First-principles data

- CaCr2Se4 (P2/m, #10): PBE0 calculated widest gap in the density of states around EF 1.734 eV, calculated E_LUMO − E_HOMO 1.734 eV, largest local spin magnetic moment μ_spin 3.168 Bohr magnetons
- TaReSi(10-10) surface (P-62m, #189), 17.8 Å thin film: r2SCAN+SOC DOS within ~0.2 eV of EF 0.430 states/eV per atom
- AuAg2Sn4(001) surface (C2/m, #12), 16.6 Å thin film: r2SCAN mean nearest-neighbour distance 2.828 angstrom, film thickness t from the outermost nuclear positions 14.63 angstrom, minimum nearest-neighbour distance 2.788 angstrom
- ZrGe2O6 (C2/c, #15), La_{Zr}, 1 in every 4 substituted: HSE06 (remark: doubtful: it includes the strain energy of another functional's geometry) energy of substitution 3.9 eV
- PtPd2Ni9 (P4/mmm, #123), Zn_{Pt}, 1 in every 4 substituted: r2SCAN DOS within ~0.4 eV of EF 1.074 states/eV per atom, spin polarization near the Fermi level -72.40 %, total spin moment per cell 31.28 Bohr magnetons, largest local spin magnetic moment μ_spin 0.869 Bohr magnetons
- copper germanium telluride (Cu2GeTe3) (Cm, #8), Pd_{Cu}, 1 in every 10 substituted: PBEsol DOS within ~0.4 eV of EF 0.284 states/eV per atom
- NaCa3Bi2H(100) surface (Immm, #71), 6.9 Å thin film: LDA vacuum work function 3.6 eV
- yttrium triiodide (YI3) (R-3, #148), ultrathin sheet, 1-layer: HSE12s calculated minimum direct band gap 4.138 eV
- Fe2Co2Pd4As3P (Fmm2, #42): r2SCAN DOS within ~0.4 eV of EF 0.745 states/eV per atom, shear modulus (VRH average) 47.84 GPa, E_VRH 131.3 GPa, energy relative to the composition-weighted average of FeCoPd2P2 and FeCoPd2As2 in their P-4m2 forms 32.37 meV per atom, Voigt-Reuss-Hill Poisson ratio ν_VRH 0.373, longitudinal wave speed cL in a polycrystal 5.025 km s⁻¹
- YSc2Hf3CN5 (Cm): TM DOS within ~0.4 eV of EF 0.186 states/eV per atom
- RhPt(110) surface (I4_1/amd, #141), 5.4 Å thin film: rev-vdW-DF2 DOS within ~0.2 eV of EF 2.089 states/eV per atom
- HfV2WO10 (P4, #75), Va_{O}[0] (next to 1 V), supercell size: 28 atoms: r2SCAN total spin moment per cell 2 Bohr magnetons, largest local spin magnetic moment μ_spin 0.678 Bohr magnetons
- In3AsSb2 (P-4m2), Sn substituting for In (site 3 of 4), 1 in 12: r2SCAN (remark: doubtful) energy of substitution 0.9 eV
- FrCdCl3 (Pm-3m, #221), v_{Cd}[0], vs. pure elements, 40 atoms/cell: r2SCAN formation energy 5.6 eV
- Hf3GeO8 (P2/m): HSE06 calculated widest gap in the density of states around EF 4.329 eV, calculated E_LUMO − E_HOMO 4.329 eV
- Ba3Hf2O7 (I4/mmm, #139), Sc_{Hf}, 1 in every 4 substituted: PBEsol (remark: doubtful) total spin moment per cell 0.998 Bohr magnetons
- Zn2GaPN4 (I-4, #82): PBEsol compression modulus 195 GPa
- LiCl2 (P-1, #2), Na_{Li}, 1 in every 8 substituted: evGW@r2SCAN calculated widest gap in the density of states around EF 7.146 eV, calculated E_LUMO − E_HOMO 7.146 eV
- KCrSeTe (R3m, #160): PBEsol θD from elastic constants 253.1 K
- RbNa4I5 (C2/m), (010) surface, 9.3 Å film: HSE03 calculated VBM–CBM gap 4.0 eV
- YPt2Sn (P6_3/mmc, #194): HSE06 (remark: doubtful: it includes the strain energy of another functional's geometry) E_f -1.2 eV atom⁻¹
- Li2NiO2 (P-3m1): PBEsol+DMFT largest long-lived d-shell local moment in the paramagnetic state 1.891 Bohr magnetons, largest instantaneous d-shell magnetic moment 1.918 Bohr magnetons
- FeNi5B6 (Amm2): r2SCAN+rVV10 DOS within ~0.4 eV of EF 0.304 states/eV per atom, spin polarization near the Fermi level -4.88 %, largest local spin magnetic moment μ_spin 1.591 Bohr magnetons
- Ba3MnN3(0001) surface (P6_3/m, #176), 5.4 Å thin film: PBEsol DOS within ~0.2 eV of EF 0.667 states/eV per atom, spin polarization near the Fermi level 61.77 %, largest local spin magnetic moment μ_spin 0.373 Bohr magnetons